Calculations on a neutral barium vacancy defect in Pd2LaBaAs2 [P-3m1, trigonal] (24-atom simulation cell) with HSE06 yield a density of states N(E) averaged over approximately EF ± 0.4 eV of 0.370 states/eV per atom.

With r2SCAN+rVV10, we obtain for a neutral tellurium antisite on the lead site (site 2 of 4) in Pb7SeTe6 [I4/mmm, tetragonal] (28-atom simulation cell) a theoretical ε(lowest unoccupied) − ε(highest occupied) of 0.000 eV.

Calculations on the (101) surface of Y4Sc3 [I4/mmm] (10.2 Å film) with vdW-DF (remark: doubtful: it includes the strain energy of another functional's geometry) yield a surface energy γ of 1.18 J/m^2.

With HSE06, we obtain for a (110) film of MgCu5 (about 10 Å thick ({311} on the underlying cubic axes), with Au for the outermost Cu) a theoretical energy band gap of 0.00 eV.

With optB88-vdW, we obtain for a neutral boron interstitial defect in Rh5Sc2P2 [P4/mmm, tetragonal] (36-atom supercell, elemental reference states) (remark: doubtful: it includes the strain energy of another functional's geometry) a defect formation energy of 0.97 eV.

Calculations on a Pd3Ge(010) slab [Pnma, orthorhombic] (thickness t = 3.9 Å) with r2SCAN yield a theoretical energy band gap of 0.00 eV.

Calculations on an InCdAgS3(010) slab [Cm, monoclinic] (thickness t = 8.1 Å) with PBEsol yield a conduction band minimum below the vacuum level of 4.49 eV.

With PBEsol, we obtain for a neutral barium vacancy defect (site 2 of 2) in NbBiBa2O6 [R3, rhombohedral] (30-atom supercell, elemental reference states) a defect formation energy of 6.44 eV.